Calculated properties

[r2SCAN meta-GGA] Y2CuSn4 (Amm2): real permittivity ε′ at 633 nm = 0.56, Im(ε) at 633 nm = 24
[r2SCAN meta-GGA] TiV2Mn3 (No. 123): real permittivity ε′ at 633 nm = 4.7, Im(ε) at 633 nm = 18
[r2SCAN meta-GGA] ZrMnCoSi2 (No. 119): real permittivity ε′ at 633 nm = 1.4, Im(ε) at 633 nm = 23
[r2SCAN meta-GGA] Ca2PtIn (P4/mmm): real permittivity ε′ at 633 nm = -12, Im(ε) at 633 nm = 6.9
[r2SCAN+rVV10] Y5Sb4P (No. 139): real permittivity ε′ at 633 nm = 8.1, Im(ε) at 633 nm = 11
[r2SCAN meta-GGA] Pd14SnTe (No. 123): real permittivity ε′ at 633 nm = -9.2, Im(ε) at 633 nm = 20
[r2SCAN meta-GGA] Zr2NiSi (P21/m): real permittivity ε′ at 633 nm = -0.82, Im(ε) at 633 nm = 15
[r2SCAN meta-GGA] Ca2Pt4AgSn3 (No. 115): real permittivity ε′ at 633 nm = -8.6, Im(ε) at 633 nm = 13